Fm-3m NaCl(100) on I4/m Ga2Te5(101) / r2SCAN+rVV10 / work per unit area to separate the interface into two free surfaces: 0.170 J/m^2 / minimum atom–atom distance between film and substrate: 3.19 Å / interfacial dipole shift: -0.0857 eV